First-principles data

ordered MgHf₀.₂₅Zr₀.₇₅RhGa (space group P4̄3m, cubic) by MS0 => density of states N(E) averaged over approximately E_F ± 0.4 eV 0.425 states/eV per atom, mixing energy relative to MgHfRhGa and MgZrRhGa in the F4̄3m structure -1.340 meV/atom
Heusler Co₂FeGe, Bi replacing Co, 1 out of 16 by r²SCAN+rVV10 => density of states N(E) averaged over approximately E_F ± 0.4 eV 0.433 states/eV per atom, spin polarization ratio near the Fermi energy -33.78 %, net spin magnetic moment per cell 47.79 μ_B, highest spin moment of any atom 3.175 μ_B
hexagonal GaTe, Ir replacing Te, 1 out of 16 by rVV10 => density of states N(E) averaged over approximately E_F ± 0.4 eV 0.189 states/eV per atom
α-Ta₂C, In replacing Ta, 1 out of 18 by BEEF-vdW => density of states N(E) averaged over approximately E_F ± 0.4 eV 0.311 states/eV per atom
Ni₂RuW (space group P4/mmm, tetragonal) by r2SCAN => density of states N(E) averaged over approximately E_F ± 0.4 eV 0.716 states/eV per atom
hcp Ru, substitutional Al, 1 out of 36 by LDA => density of states N(E) averaged over approximately E_F ± 0.4 eV 0.842 states/eV per atom
Al₃Ru₂ (space group I4/mmm, tetragonal), Cr replacing Al (next to 6 Al and 8 Ru), 1 out of 15 by HSE06 => density of states N(E) averaged over approximately E_F ± 0.4 eV 0.225 states/eV per atom, spin polarization ratio near the Fermi energy 3.03 %, net spin magnetic moment per cell 3.17 μ_B, highest spin moment of any atom 3.018 μ_B
CoSeS (space group P2₁3, cubic), O replacing S, 1 out of 8 by r2SCAN => density of states N(E) averaged over approximately E_F ± 0.4 eV 0.741 states/eV per atom